Calculated properties

We ran DFT-r2SCAN on Ge$_{4}$Pd$_{2}$Pt (P-1) and found that its cell volume per atom is 17 Å^3/atom. We ran DFT-r2SCAN on the (100) BrCl$_{6}$Cs$_{2}$Cu surface (I4/mmm) (film thickness 3.7 Å) and found that its mean nearest-neighbor separation is 2.527 angstrom, its separation of the film's two opposite outermost atomic planes is 3.072 angstrom and its closest atom–atom distance is 2.186 angstrom. When a neutral In$_{Sn}$ center (next to 3 Ag, 3 In and 6 Sn) in Ag$_{3}$In$_{7}$Sn$_{2}$ (P3m1) (36-atom supercell, elemental reference states) is calculated with DFT-PBEsol, the formation energy is 0.1 eV. When Ca2MgCu2 (P-3m1) is calculated with AM05, the N(E) within ~0.4 eV of E$_{F}$ is 0.677 states/eV per atom. We ran DFT-PBEsol on Hf2WGa3 (R-3m) and found that its Debye temperature from elastic constants is 349.8 K. When Al$_{8}$YZr$_{3}$ (P3m1) is calculated with MACE-MPA-0 (machine-learned potential), the E$_{form}$ is -0.5 eV atom⁻¹. When CaCu$_{2}$O$_{3}$ (Pmmn) is calculated with HISS (remark: doubtful: the average over energy may be far from the value at the Fermi level itself, and can even change the other way), the N(E) within ~0.4 eV of E$_{F}$ is 0.168 states/eV per atom. When the (110) AlLi$_{2}$Pt surface (F-43m) (film thickness 6.4 Å) is calculated with HSE12s, the N(E) within ~0.2 eV of E$_{F}$ is 0.362 states/eV per atom.